First-principles data

According to r2SCAN meta-GGA, interstitial O in amorphous InGaZnO4 (cooled at 3 K/ps) (at a site where it rests at charge 0 as a peroxide ion, with O bonded to Ga at 2.06 Å, In at 2.37 Å, In at 2.44 Å, and O bonded to Ga at 1.86 Å, In at 2.44 Å) (remark: a learned potential made the glass; not checked against measurements, and a related check on crystals missed; one site in one model; includes a lasting rearrangement of the glass) has a (0/−2) level relative to the valence band maximum of 0.72 eV.